{"compound": "triclinic ordered K0.5Na1.5Pd5P10", "space_group": "P-1", "method": "DFT-r2SCAN", "atomic volume [A^3/atom]": 17}
{"compound": "monoclinic BeZrTa2N4", "space_group": "P2/m", "method": "DFT-r2SCAN", "atomic volume [A^3/atom]": 10}
{"compound": "monoclinic Na8SrZnW2N8", "space_group": "C2", "method": "DFT-HSE06", "calculated direct gap E_g^dir [eV]": 2.70, "calculated band gap in the presence of spin-orbit coupling [eV]": 2.70, "ρ_calc [g/cm^3]": 4.47, "energy above the convex hull of competing phases [meV atom⁻¹]": 26}
{"compound": "hexagonal La3Ni2RuAl3", "space_group": "P-62m", "method": "DFT-r2SCAN", "atomic volume [A^3/atom]": 20}
{"compound": "tetragonal Li4Ag11Al", "space_group": "I4/mmm", "system": "neutral lithium monovacancy (VLi), Li-rich", "method": "DFT-r2SCAN", "defect formation enthalpy ΔH_f [eV]": 1.3}
{"compound": "hexagonal Ba2Ca3Sb3", "space_group": "P63/mcm", "method": "r2SCAN+rVV10", "formation energy from the elements [eV atom⁻¹]": -1.1}
{"compound": "tetragonal BaZr4Tc2RuSn", "space_group": "P4/nmm", "method": "DFT-r2SCAN", "ρ_calc [g/cm^3]": 7.42, "energy above the convex hull of competing phases [meV atom⁻¹]": 21, "E_coh per atom [eV atom⁻¹]": 5.76, "density of states at the Fermi level [per eV per atom]": 0.49}
{"compound": "triclinic LiGeSeS", "space_group": "P-1", "system": "(100) facet, against: water", "method": "r2SCAN+rVV10", "ionization potential (semilocal DFT) [eV]": 5.27, "electron affinity E_ea calculated with a semilocal XC functional [eV]": 3.41}